Relaxed structures from a DFT study of CH2CCHNCH2 adsorbed on Al/Cu-terminated θ-CuAl2(101)

They can include metastable forms and reference structures, such as a clean host or a free molecule. Learned potentials proposed many of the starting structures, and made any amorphous part.

A slab (Al48C4Cu24H5N), relaxed in rev-vdW-DF2 with the first 30 atoms held:
82
Lattice="12.0884 0 0 -3.0221 11.6434 0 0 0 22.5" pbc="T T F"
Al 3.979 2.763 6
Al 10.023 2.763 6
Al 0.957 6.644 6
Al 7.001 6.644 6
Al -2.065 10.525 6
Al 3.979 10.525 6
Cu 0 1.254 6.348
Cu 6.044 1.254 6.348
Cu 3.022 5.135 6.348
Cu 9.066 5.135 6.348
Cu 0 9.016 6.348
Cu 6.044 9.016 6.348
Al 0.957 3.626 6.696
Al 7.001 3.626 6.696
Al 3.979 7.507 6.696
Al 10.023 7.507 6.696
Al 0.957 11.388 6.696
Al 7.001 11.388 6.696
Al 2.065 1.235 7.896
Al 8.11 1.235 7.896
Al -0.957 5.116 7.896
Al 5.088 5.116 7.896
Al 2.065 8.997 7.896
Al 8.11 8.997 7.896
Cu 3.022 3.607 8.244
Cu 9.066 3.607 8.244
Cu 0 7.488 8.244
Cu 6.044 7.488 8.244
Cu 3.022 11.369 8.244
Cu 9.066 11.369 8.244
Al 5.064 2.082 8.596
Al 11.121 2.074 8.62
Al 2.03 5.941 8.581
Al 8.081 5.963 8.586
Al -0.998 9.831 8.59
Al 5.044 9.846 8.585
Al 7.014 3.58 9.729
Al 3.989 7.429 9.689
Al 0.967 11.347 9.681
Al 0.957 3.58 9.763
Al 10.013 7.45 9.764
Al 6.986 11.317 9.755
Cu 9.052 2.043 10.132
Cu -0.048 5.908 10.13
Cu 6.019 5.926 10.138
Cu 8.984 9.787 10.145
Cu 2.99 2.053 10.162
Cu 3.054 9.814 10.219
Al 0.947 0.508 10.501
Al 6.986 0.496 10.547
Al 4.002 4.317 10.532
Al 10.018 4.375 10.5
Al 0.965 8.183 10.468
Al 6.769 8.343 10.606
Al 8.043 5.875 11.63
Al -1.08 9.695 11.632
Al 11.142 2.048 11.701
Al 1.979 5.8 11.671
Al 5.037 1.979 11.757
Cu 2.972 0.305 11.924
Cu 3.014 8.037 11.904
Cu 9.134 0.49 12.021
Cu -0.027 4.329 12.042
Cu 6.072 4.306 12.017
Cu 8.998 8.18 12.025
Al 1.599 10.193 12.207
Al 7.763 2.588 12.303
Al 4.714 6.379 12.34
Al 4.769 9.94 12.294
Al 7.634 10.277 12.349
Al 1.954 2.93 12.388
Al -1.406 6.407 12.35
C 4.026 1.176 13.393
N 2.47 10.937 13.71
C 3.087 2.234 13.951
C 5.002 0.472 14.13
C 3.774 10.407 14.095
H 3.61 3.113 14.381
H 2.418 1.831 14.732
H 3.665 9.493 14.701
H 4.357 11.153 14.658
H 5.431 0.898 15.052

A slab (Al48C4Cu24H5N), relaxed in rev-vdW-DF2 with the first 30 atoms held:
82
Lattice="12.0884 0 0 -3.0221 11.6434 0 0 0 22.5" pbc="T T F"
Al 3.979 2.763 6
Al 10.023 2.763 6
Al 0.957 6.644 6
Al 7.001 6.644 6
Al -2.065 10.525 6
Al 3.979 10.525 6
Cu 0 1.254 6.348
Cu 6.044 1.254 6.348
Cu 3.022 5.135 6.348
Cu 9.066 5.135 6.348
Cu 0 9.016 6.348
Cu 6.044 9.016 6.348
Al 0.957 3.626 6.696
Al 7.001 3.626 6.696
Al 3.979 7.507 6.696
Al 10.023 7.507 6.696
Al 0.957 11.388 6.696
Al 7.001 11.388 6.696
Al 2.065 1.235 7.896
Al 8.11 1.235 7.896
Al -0.957 5.116 7.896
Al 5.088 5.116 7.896
Al 2.065 8.997 7.896
Al 8.11 8.997 7.896
Cu 3.022 3.607 8.244
Cu 9.066 3.607 8.244
Cu 0 7.488 8.244
Cu 6.044 7.488 8.244
Cu 3.022 11.369 8.244
Cu 9.066 11.369 8.244
Al 5.088 2.075 8.631
Al 11.116 2.089 8.606
Al 2.017 5.951 8.569
Al 8.115 5.973 8.6
Al 5.052 9.827 8.571
Al -0.975 9.864 8.589
Al 3.977 7.442 9.73
Al 10.036 7.502 9.728
Al 7.015 11.311 9.673
Al 0.967 3.565 9.815
Al 7.036 3.586 9.76
Al 0.964 11.317 9.765
Cu 2.977 2.011 10.142
Cu 6.027 5.923 10.112
Cu 2.99 9.79 10.138
Cu 9.044 9.82 10.141
Cu 9.073 2.056 10.229
Cu -0.045 5.936 10.193
Al 0.848 0.522 10.528
Al 6.984 0.468 10.497
Al 4.019 4.342 10.469
Al 10.077 4.338 10.471
Al 7.027 8.246 10.472
Al 0.929 8.257 10.516
Al 2.117 5.913 11.481
Al 5.035 9.671 11.614
Al 4.968 1.991 11.708
Al 8.001 5.845 11.652
Al -1.048 9.725 11.685
Cu 9.092 0.272 11.88
Cu 3.017 0.371 12.03
Cu 6.021 4.309 12.001
Cu 3.039 8.18 12.028
Cu 9.041 8.194 12.013
Al 10.902 2.168 12.073
Cu 0.229 4.336 12.118
Al 7.593 2.473 12.311
Al -1.532 6.359 12.276
Al 4.722 6.419 12.326
Al 1.619 10.224 12.344
Al 1.623 2.361 12.373
Al 7.731 10.252 12.358
N 9.928 2.936 13.709
C -0.921 5.066 13.724
C 8.684 2.272 14.057
H 0.952 6.094 14.084
C 10.184 4.112 14.216
H 8.864 1.215 14.305
C 0.332 5.215 14.282
H 8.17 2.768 14.897
H 9.534 4.468 15.033
H 0.7 4.54 15.062

A slab (Al48C4Cu24H5N), relaxed in rev-vdW-DF2 with the first 30 atoms held:
82
Lattice="12.0884 0 0 -3.0221 11.6434 0 0 0 22.5" pbc="T T F"
Al 3.979 2.763 6
Al 10.023 2.763 6
Al 0.957 6.644 6
Al 7.001 6.644 6
Al -2.065 10.525 6
Al 3.979 10.525 6
Cu 0 1.254 6.348
Cu 6.044 1.254 6.348
Cu 3.022 5.135 6.348
Cu 9.066 5.135 6.348
Cu 0 9.016 6.348
Cu 6.044 9.016 6.348
Al 0.957 3.626 6.696
Al 7.001 3.626 6.696
Al 3.979 7.507 6.696
Al 10.023 7.507 6.696
Al 0.957 11.388 6.696
Al 7.001 11.388 6.696
Al 2.065 1.235 7.896
Al 8.11 1.235 7.896
Al -0.957 5.116 7.896
Al 5.088 5.116 7.896
Al 2.065 8.997 7.896
Al 8.11 8.997 7.896
Cu 3.022 3.607 8.244
Cu 9.066 3.607 8.244
Cu 0 7.488 8.244
Cu 6.044 7.488 8.244
Cu 3.022 11.369 8.244
Cu 9.066 11.369 8.244
Al 5.056 2.079 8.598
Al 11.087 2.055 8.599
Al 2.046 5.963 8.575
Al 8.083 5.958 8.586
Al 5.046 9.841 8.588
Al -0.939 9.861 8.622
Al 0.913 3.598 9.661
Al 7.011 3.578 9.731
Al 3.994 7.43 9.714
Al 10.025 7.449 9.748
Al 6.995 11.314 9.752
Al 0.997 11.366 9.806
Cu 9.023 2.035 10.14
Cu -0.035 5.924 10.12
Cu 6.018 5.905 10.137
Cu 9.04 9.796 10.131
Cu 3.004 2.045 10.194
Cu 2.998 9.809 10.172
Al 0.882 0.544 10.502
Al 6.899 0.552 10.547
Al 4.001 4.323 10.543
Al 9.993 4.401 10.486
Al 0.991 8.185 10.472
Al 6.997 8.243 10.499
Al -1.043 9.669 11.635
Al 5.042 9.748 11.61
Al 11.079 2.066 11.672
Al 1.985 5.817 11.672
Al 8.045 5.877 11.664
Al 5.004 2.034 11.896
Cu 2.831 0.324 11.994
Cu 9.071 0.429 12.016
Cu -0.059 4.348 11.995
Cu 6.08 4.313 12.037
Cu 3.057 8.092 11.96
Cu 9.046 8.178 12.03
Al 1.876 2.949 12.199
Al 7.756 2.576 12.306
Al -1.38 6.42 12.341
Al 4.704 6.37 12.339
Al 1.627 10.143 12.269
Al 7.685 10.273 12.329
C 4.302 0.948 13.477
H 3.164 11.532 13.726
C 2.075 11.392 13.832
N 2.281 2.265 14.023
C 3.102 1.131 14.16
H 0.835 3.496 14.828
H 1.84 10.95 14.814
H 2.847 0.494 15.021
C 1.516 2.659 15
H 1.537 2.149 15.967

A slab (Al48C4Cu24H5N), relaxed in rev-vdW-DF2 with the first 30 atoms held:
82
Lattice="12.0884 0 0 -3.0221 11.6434 0 0 0 22.5" pbc="T T F"
Al 3.979 2.763 6
Al 10.023 2.763 6
Al 0.957 6.644 6
Al 7.001 6.644 6
Al -2.065 10.525 6
Al 3.979 10.525 6
Cu 0 1.254 6.348
Cu 6.044 1.254 6.348
Cu 3.022 5.135 6.348
Cu 9.066 5.135 6.348
Cu 0 9.016 6.348
Cu 6.044 9.016 6.348
Al 0.957 3.626 6.696
Al 7.001 3.626 6.696
Al 3.979 7.507 6.696
Al 10.023 7.507 6.696
Al 0.957 11.388 6.696
Al 7.001 11.388 6.696
Al 2.065 1.235 7.896
Al 8.11 1.235 7.896
Al -0.957 5.116 7.896
Al 5.088 5.116 7.896
Al 2.065 8.997 7.896
Al 8.11 8.997 7.896
Cu 3.022 3.607 8.244
Cu 9.066 3.607 8.244
Cu 0 7.488 8.244
Cu 6.044 7.488 8.244
Cu 3.022 11.369 8.244
Cu 9.066 11.369 8.244
Al 5.061 2.079 8.572
Al 11.095 2.08 8.576
Al 2.035 5.951 8.589
Al 8.089 5.966 8.59
Al -0.94 9.853 8.641
Al 5.068 9.85 8.602
Al 6.966 3.589 9.685
Al 3.991 7.448 9.726
Al 10.025 7.443 9.75
Al 0.972 3.566 9.75
Al 6.998 11.34 9.808
Al 1.009 11.381 9.798
Cu -0.04 5.91 10.141
Cu 6.011 5.912 10.128
Cu 9.022 9.784 10.137
Cu 9.025 2.048 10.175
Cu 3.059 2.067 10.18
Cu 2.995 9.836 10.192
Al 0.925 0.497 10.454
Al 6.987 0.567 10.496
Al 3.953 4.392 10.491
Al 9.973 4.385 10.518
Al 0.946 8.224 10.498
Al 7.008 8.213 10.478
Al 11.128 2.033 11.519
Al 5.054 9.717 11.598
Al 7.983 5.834 11.723
Al 1.985 5.857 11.654
Al -1.075 9.735 11.652
Cu 2.885 0.424 11.941
Cu -0.005 4.308 12.03
Cu 5.929 4.311 12.002
Cu 9.06 8.123 12.029
Cu 3.029 8.153 11.973
Cu 9.162 0.394 12.149
Al 5.142 1.896 12.056
Al 7.847 2.926 12.225
Al 1.671 2.563 12.335
Al -1.385 6.369 12.347
Al 4.654 6.394 12.344
Al 7.683 10.145 12.34
Al 1.56 10.226 12.288
C 8.095 1.548 13.643
N 5.756 0.767 13.655
C 1.87 11.315 14.036
C 7.016 0.694 14.051
C 9.371 1.244 14.15
H 10.184 1.973 14.115
H 3.917 0.037 14.387
H 2.328 10.68 14.813
H 4.239 11.526 14.76
H 9.502 0.449 14.895

A slab (Al48C4Cu24H5N), relaxed in rev-vdW-DF2 with the first 30 atoms held:
82
Lattice="12.0884 0 0 -3.0221 11.6434 0 0 0 22.5" pbc="T T F"
Al 3.979 2.763 6
Al 10.023 2.763 6
Al 0.957 6.644 6
Al 7.001 6.644 6
Al -2.065 10.525 6
Al 3.979 10.525 6
Cu 0 1.254 6.348
Cu 6.044 1.254 6.348
Cu 3.022 5.135 6.348
Cu 9.066 5.135 6.348
Cu 0 9.016 6.348
Cu 6.044 9.016 6.348
Al 0.957 3.626 6.696
Al 7.001 3.626 6.696
Al 3.979 7.507 6.696
Al 10.023 7.507 6.696
Al 0.957 11.388 6.696
Al 7.001 11.388 6.696
Al 2.065 1.235 7.896
Al 8.11 1.235 7.896
Al -0.957 5.116 7.896
Al 5.088 5.116 7.896
Al 2.065 8.997 7.896
Al 8.11 8.997 7.896
Cu 3.022 3.607 8.244
Cu 9.066 3.607 8.244
Cu 0 7.488 8.244
Cu 6.044 7.488 8.244
Cu 3.022 11.369 8.244
Cu 9.066 11.369 8.244
Al 5.067 2.071 8.62
Al 11.111 2.088 8.59
Al 8.072 5.94 8.577
Al 2.036 5.961 8.585
Al -0.999 9.844 8.581
Al 5.067 9.845 8.603
Al 0.968 3.582 9.729
Al 10.037 7.424 9.681
Al 7.032 11.354 9.721
Al 6.99 3.58 9.753
Al 3.967 7.449 9.761
Al 0.939 11.314 9.757
Cu 2.995 2.043 10.139
Cu -0.023 5.926 10.138
Cu 5.995 5.911 10.133
Cu 2.95 9.787 10.135
Cu 9.032 2.057 10.164
Cu 9.102 9.805 10.219
Al 6.972 0.52 10.5
Al 10.043 4.335 10.516
Al 3.971 4.376 10.501
Al 7.025 8.169 10.459
Al 0.919 0.495 10.554
Al 0.736 8.344 10.582
Al 1.997 5.872 11.633
Al 4.936 9.691 11.645
Al 5.087 2.05 11.703
Al 11.072 2.019 11.732
Al 8.019 5.8 11.681
Cu 8.966 0.298 11.927
Cu 9.083 8.021 11.895
Cu 3.079 0.482 12.019
Cu 0.035 4.311 12.016
Cu 6.007 4.332 12.043
Cu 2.936 8.179 12.022
Al 7.578 10.115 12.225
Al 1.684 2.556 12.315
Al 4.628 6.409 12.348
Al 1.575 10.269 12.345
Al 8.009 2.979 12.366
Al -1.314 6.373 12.354
Al -1.335 9.994 12.366
N 10.118 1.293 13.273
C 8.496 10.991 13.748
C 9.175 2.255 13.897
C 11.075 0.599 14.065
C -2.323 10.376 14.184
H 9.706 3.096 14.385
H 9.638 9.385 14.647
H 8.559 1.751 14.663
H -1.694 11.015 14.826
H 11.514 1.188 14.887
